Calculated properties

Ge₁₆Hf₁₅Pb (Cm) was studied in r2SCAN, where its G-modulus equals 55 GPa and its Young's modulus equals 144 GPa.